1. β-molybdenum diboride, Se(B) defect (site 1 of 2), 1/16 substitution: HSEsol average DOS within approximately ±0.4 eV of the Fermi level 0.198 states/eV per atom
2. La2AgIn3 [P3m1], neutral In-on-Ag antisite, 36-atom cell: PBEsol average DOS within approximately ±0.4 eV of the Fermi level 0.481 states/eV per atom
3. Heusler TaCo2Al, Mn(Al) defect, 1/8 substitution: GAM average DOS within approximately ±0.4 eV of the Fermi level 0.373 states/eV per atom, spin polarization near the Fermi level 38.94 %, M_tot per cell 20 Bohr magnetons, maximum site-projected spin moment 3.616 Bohr magnetons
4. hexagonal Fe5 Si3 [P6_3/mcm], Sb(Fe) defect (15-fold site), 1/20 substitution: r²SCAN average DOS within approximately ±0.4 eV of the Fermi level 0.612 states/eV per atom, spin polarization near the Fermi level -49.62 %, maximum site-projected spin moment 2.353 Bohr magnetons
5. hexagonal Bi3 Ga3 Y10 [P-62m], Lu(Y) defect (next to 3 Bi, 2 Ga and 10 Y), 1/20 substitution: r2SCAN+SOC average DOS within approximately ±0.4 eV of the Fermi level 0.623 states/eV per atom
6. orthorhombic Fe4 Mn8 Y1 [Immm], Zn(Mn) defect (14-fold site), 1/16 substitution: r²SCAN (remark: doubtful) average DOS within approximately ±0.4 eV of the Fermi level 0.798 states/eV per atom, spin polarization near the Fermi level -28.94 %, M_tot per cell 46.92 Bohr magnetons, maximum site-projected spin moment 3.945 Bohr magnetons
7. monoclinic Al2 Ba2 Zn1 [C2/m]: r²SCAN average DOS within approximately ±0.4 eV of the Fermi level 0.706 states/eV per atom
8. tetragonal Ca2 In9 La1 [P4/mmm], Cd(In) defect (site 4 of 4), 1/18 substitution: r2SCAN+SOC average DOS within approximately ±0.4 eV of the Fermi level 0.461 states/eV per atom
9. orthorhombic Co1 Ru5 W2 [Amm2], Ta(W) defect (site 1 of 2), 1/8 substitution: PBEsol average DOS within approximately ±0.4 eV of the Fermi level 0.972 states/eV per atom
10. Zr2TiSn [P4/mmm], neutral Ti vacancy, 32-atom cell: HISS average DOS within approximately ±0.4 eV of the Fermi level 0.812 states/eV per atom
11. monoclinic Pt4 Sn1 [C2/c], neutral Pt(Sn) defect, supercell of 30 atoms: r²SCAN average DOS within approximately ±0.4 eV of the Fermi level 0.690 states/eV per atom
12. tetragonal Al2 Mo5 Ti1 [P-4m2]: PBEsol average DOS within approximately ±0.4 eV of the Fermi level 0.641 states/eV per atom